With DFT-PBEsol, we obtain for Mn_3 on unpassivated Si(100) p(2×2) (buckled-dimer reconstruction) (non-reacted adsorption configuration) (remark: the same calculation in r2SCAN+rVV10 missed its lab check; an atom lies within the surface; may include a change of the surface itself; the heaped form may be barely stable, or a saddle; the flat form isn't level) a total energy difference, heaped or upright configuration minus flat-lying configuration of 0.44 eV.